Calculated properties

a-TiO2 (4.1 OH/nm²), reaction O-H* + Ru(tmm)(CO)3 → O-Ru(CO)3(tmm·H)* (Ru(tmm)(CO)3 = tricarbonyl(trimethylenemethane)ruthenium), cell footprint 1.46 nm², gas pressure set to 10 Pa; transition-state theory on HSE06-D3(BJ)//r2SCAN+rVV10 (remark: r2SCAN+rVV10 missed its lab check on sticking probabilities; one patch of a glass that a learned potential made); Arrhenius E_a of the reaction from the adsorbed state at 250 °C 1.21 eV; log10 of the rate constant from the adsorbed state in s⁻¹ at 250 °C 0.7; log10(k_−1/s⁻¹) for the reverse step at 250 °C -0.7; log10 of the site-normalised forward rate (s⁻¹) at 250 °C, reverse step neglected -3.5
wurtzite indium nitride in #186, P incorporated on the N sublattice; DD-RSH-CAM; nearest-neighbour P–In distance, charge state 0 2.42 angstrom; displacement of P from the lattice site in charge state 0 0.04 angstrom
isolated neutral H–Hg diatomic system, lowest electronic state found, relative to the separated-atom limit; scalar-relativistic ωB97M-V (remark: not checked against measurements); pair potential V(r) at r = 1.3 Å 1.220 eV; pair potential V(r) at r = 1.4 Å 0.299 eV; pair potential V(r) at r = 1.5 Å -0.215 eV; pair potential V(r) at r = 1.6 Å -0.467 eV
beta-gallium(III) oxide in #12, Ga self-interstitial adjacent to C incorporated on the O sublattice, charge +3, on the Ga site with 4 O at 1.84 to 1.87 Å and the O site with 3 Ga at 1.84 to 1.94 Å, atom: Ga with 3 O at 1.80 to 2.00 Å and 1 C at 1.91 Å, part of the defect; PBEsol ΔSCF on r2SCAN geometries (remark: such values missed their lab check, which had only other elements); Ga 2p core-level shift with respect to the site-averaged pristine bulk value 0.99 eV